r2SCAN+SOC run on Cu2TlAlSe2S2 [P1] finished: energy relative to the composition-weighted average of Cu2TlAlSe4 and Cu2TlAlS4 in their I-4 forms = 2.191 meV per atom
HSEsol run on Cu2TlAlSeS3 [P1] finished: energy relative to the composition-weighted average of Cu2TlAlSe4 and Cu2TlAlS4 in their I-4 forms = 3.295 meV per atom